First-principles data

[binary-encounter-Bethe (BEB) theory on G0W0 levels//ωB97X-D3(BJ)] gaseous SiH(NEt2), name: (diethylamido)hydridosilicon (remark: not checked against measurements): electron ionization (EI) cross-section peak energy = 68 eV
[binary-encounter-Bethe (BEB) theory on G0W0 levels//ωB97X-D3(BJ)] gaseous GeMe2(OH)2, name: dihydroxydimethylgermane (remark: not checked against measurements): electron ionization (EI) cross-section peak energy = 78 eV
[binary-encounter-Bethe (BEB) theory on G0W0 levels//ωB97X-D3(BJ)] gaseous InMe2(iBu), name: isobutyldimethylindium (remark: not checked against measurements): electron ionization (EI) cross-section peak energy = 72 eV
[binary-encounter-Bethe (BEB) theory on G0W0 levels//ωB97X-D3(BJ)] gaseous SnClBr, name: bromochlorotin (remark: not checked against measurements): electron ionization (EI) cross-section peak energy = 58 eV
[binary-encounter-Bethe (BEB) theory on Hartree-Fock orbitals with an ωB97M-V threshold] gaseous Sn(MeCp)2, name: bis(methylcyclopentadienyl)tin (remark: not checked against measurements): electron ionization (EI) cross-section peak energy = 69 eV
[binary-encounter-Bethe (BEB) theory on G0W0 levels//ωB97X-D3(BJ)] gaseous ClF2, name: chlorine difluoride (remark: not checked against measurements): electron ionization (EI) cross-section peak energy = 102 eV
[binary-encounter-Bethe (BEB) theory on G0W0 levels//ωB97X-D3(BJ)] gaseous CMe2, name: dimethylcarbon (remark: not checked against measurements; a ground state's spin is unsure): electron ionization (EI) cross-section peak energy = 72 eV
[binary-encounter-Bethe (BEB) theory on G0W0 levels//ωB97X-D3(BJ)] gaseous As(SiH3), name: (silyl)arsenic (remark: not checked against measurements): electron ionization (EI) cross-section peak energy = 54 eV